Computed values

gaseous SnHMe, name: hydrido(methyl)tin
functional: G0W0@ωB97X-D3(BJ)//ωB97X-D3(BJ)
binding energy of occupied level 1 (counted from the highest, with levels of like energy grouped): 8.4 eV

supported Zn_6 cluster on W(110) with a half-monolayer (2×1) adlayer of O in 3-fold hollows, non-reacted adsorption configuration
functional: RPBE
remark: the same calculation in r2SCAN+rVV10 missed its lab check; a larger cell may hold a lower, longer shape; the flat form isn't level
energy of the heaped or upright form less the flat-lying form: 0.03 eV

indium gallium oxide (amorphous, 1 In per 5 Ga), O atom (bonded to 1 In and 2 Ga at 1.82 to 2.13 Å) (the 3rd highest in coupling of 3 such), defect-free, melt-quenched sample 8
functional: HSE06 on r2SCAN geometries
remark: such values missed their lab check; a learned potential made the glass
quadrupole coupling C_Q of ¹⁷O: -5.27 MHz

hydroxylated h-La<sub>2</sub>O<sub>3</sub>(0001) (10.0 OH nm⁻²), band of the O-H stretch of weakly hydrogen-bonded OH bonded to two La (one mode per cell) at the reacting site before the step O-H* + MoO2Cl2 → O-MoO2Cl* + HCl, lateral cell size 1.2 nm²
functional: r2SCAN+rVV10
remark: such values missed their lab check in r2SCAN+rVV10; one of several forms of this termination
harmonic wavenumber: 3796 cm-1
harmonic wavenumber with D in place of H: 2762 cm-1

β-Ga2O3 (C2/m), Be on Ga's site, tetrahedral Ga site, charge +1, no free-carrier scattering, 1e20 defects/cm³, averaged over directions
functional: PBEsol (partly with r2SCAN force constants) + T-matrix and Boltzmann transport
remark: the same calculation in r2SCAN missed its lab check on dopants that give free carriers; the defect's scattering is probably a little low
lattice thermal conductivity at 300 K (free paths limited by boundaries to 20 nm): 4.82 W/(m K)
lattice thermal conductivity at 300 K (free paths limited by boundaries to 100 nm): 7.27 W/(m K)
lattice thermal conductivity at 300 K (free paths limited by boundaries to 1000 nm): 10.6 W/(m K)

V_O with 2 N substituting for 2 adjacent O, near the amorphous HfO<sub>2</sub>/amorphous InGa<sub>3</sub>Zn<sub>2</sub>O<sub>8</sub> interface, 0.7 Å from interface 1 on the amorphous InGa<sub>3</sub>Zn<sub>2</sub>O<sub>8</sub> side
functional: HSE06
remark: one site in one model; involves a charge at which two N have bonded as N2 or its anion; the defect moves or rebonds away from this site
net spin moment (charge state +4): 0.00 μB

scandium and tungsten co-doped HfO<sub>2</sub>, antipolar orthorhombic phase (Pbca), at 12.5% and 6.25% of cation sites, respectively, 0 GPa, Hf<sub>26</sub>Sc<sub>4</sub>W<sub>2</sub>O<sub>64</sub> quasirandom supercell, single configuration
functional: r2SCAN
remark: not checked against measurements
shortest edge of the pseudocubic cell: 4.993 Å
middle edge of the pseudocubic cell: 5.052 Å
longest edge of the pseudocubic cell: 5.216 Å

Al1 As1, oxygen–vacancy complex (O<sub>As</sub>–V<sub>Al</sub>), charge 0, C3v symmetry, local vibrational mode: the 5th highest of 5, 2-fold degenerate, in a phonon gap
functional: r2SCAN
remark: the ground state's spin is unsure
share of the mode's kinetic energy (on an Al 1.92 Å from the defect's O, the highest in share of 3 such): 0.15
share of the mode's kinetic energy (on an Al 1.92 Å from the defect's O, the 2nd highest in share of 3 such): 0.15
share of the mode's kinetic energy (on an Al 1.92 Å from the defect's O, the 3rd highest in share of 3 such): 0.15
share of the mode's kinetic energy (on the defect's O): 0.12
share of the mode's kinetic energy (on a nearby As, the highest in share of 3 such): 0.05
share of the mode's kinetic energy (on a nearby As, the 2nd highest in share of 3 such): 0.05

the reaction Ru(PhEt)* → Ru(cyclo[C(CH2CH2)CHCHCHCHCH])* + H* on Ru(10-15), PhEt: ethylbenzene
functional: harmonic transition-state theory on optB88-vdW//rev-vdW-DF2
remark: the same calculation in rev-vdW-DF2 missed its lab check on barriers; an adsorbate's ring lies on the surface, and has nearly left its metal
log10 of the forward rate constant in s⁻¹ (200 °C): 9.0
log10 of the forward rate constant in s⁻¹ (300 °C): 9.6
log10 of the forward rate constant in s⁻¹ (400 °C): 10.1

Si, antimony–antimony complex (Sb<sub>Si</sub>–Sb<sub>Si</sub>), total spin moment of 0 μB in the +2 charge state and 1 μB in the +1 charge state
functional: r2SCAN
remark: the pair isn't bound at some charges; depends on the cell's size; from an extrapolated curve; such barriers missed their lab check, and real ones can be far lower
classical capture barrier from the configuration-coordinate curves (hole capture at charge +1): 2.03 eV

α-cristobalite SiO<sub>2</sub>(101) with 4.9 × 10¹⁴ F atoms per cm², ligand transfer F* + BI3 → I* + BFI2, which hands I to a top Si atom (originally bonded to 3 O and 1 F), lateral cell area of 1.63 nm²
functional: r2SCAN+rVV10
remark: not checked against measurements
adsorption energy before reaction (negative if bound): -0.42 eV
reaction energy (from the separated reactants to the separated products): -0.03 eV
reaction energy (from the separated reactants to the adsorbed products, before desorption): -0.43 eV
desorption energy of the gaseous product: 0.41 eV

Si<sub>2</sub>H<sub>6</sub>(ads) → SiH<sub>3</sub>SiH<sub>2</sub>(ads) + H(ads) on Me-amd-precovered (2.5 nm⁻²) Rh(111), 1.57 nm² cell, Me-amd: N,N'-dimethylacetamidinate
functional: rev-vdW-DF2
remark: not checked against measurements; it may split as it lands; an adsorbate has partly split
reaction energy (each species adsorbed separately): -4.29 eV

ordered Hf<sub>0.5</sub>Zr<sub>0.5</sub>O<sub>2</sub> (Pc), tungsten–hydrogen complex (W<sub>Hf</sub>–H<sub>i</sub>), total magnetic moment 2 μB for q = -1 and 1 μB for q = -2, metastable configuration at q = -2
functional: HISS
remark: such values missed their lab check
relaxation energy (charge -1, from the geometry of charge -2): 1.34 eV
Huang Rhys factor (charge -1, from the geometry of charge -2): 56
effective phonon energy (charge -1, along the -1/-2 configuration coordinate): 20 meV
relaxation energy (charge -2, from the geometry of charge -1): 1.16 eV
Huang Rhys factor (charge -2, from the geometry of charge -1): 47
effective phonon energy (charge -2, along the -1/-2 configuration coordinate): 20 meV

splitting of surface-bound SiH<sub>2</sub>Cl<sub>2</sub> into adsorbed SiHCl<sub>2</sub> and one hydrogen adatom on the silicon-terminated (10-12) face of TaSi<sub>2</sub> precovered with 6.5 iodine atoms per square nanometer, simulation cell of 1.53 nm² in the surface plane
functional: harmonic transition-state theory on r2SCAN+rVV10//rev-vdW-DF2
remark: the same calculation in rev-vdW-DF2 missed its lab check on clean surfaces' barriers; the barrier may be too high, as the path starts above the reactants' lowest state; the layer rearranges into a higher form than its reference, and a lower one may exist; the search may have missed a lower arrangement of the layer
log10 of the reaction probability per collision from the gas (300 °C, if the layer doesn't block it): -26.1

Ga1 N1, substitutional lanthanum on the gallium site, q = +1, 1 unpaired spin, defect density 1e20 cm⁻³, without phonon-carrier scattering
functional: r2SCAN + T-matrix and Boltzmann transport
remark: this method missed its lab check on dopants that give free carriers; leaves out scattering by the defect's spin or reorientation; rough, as its electronic state depends on the k-points; sensitive to a small gap between the defect's levels
mean phonon-defect scattering rate from the mass change alone (1 THz): 0.048 ns⁻¹
mean phonon-defect scattering rate from the mass change alone (1.5 THz): 0.28 ns⁻¹
mean phonon-defect scattering rate from the mass change alone (2 THz): 1.1 ns⁻¹
mean phonon-defect scattering rate from the mass change alone (3 THz): 13 ns⁻¹
mean phonon-defect scattering rate from the mass change alone (4 THz): 73 ns⁻¹
mean phonon-defect scattering rate from the mass change alone (6 THz): 26 ns⁻¹

cubic diamond (C), substitutional silver, charge +1, spin 1, about C3v symmetry, nucleus: Ag with 12 C at 1.89 to 2.59 Å, part of the defect, 1.89 Å from the atom with the most spin
functional: HSE06
remark: transition-metal guests' couplings missed their lab check; the orbital term is left out, and may be large
axial ¹⁰⁷Ag hyperfine coupling b (A∥ = a + 2b): 22.7 MHz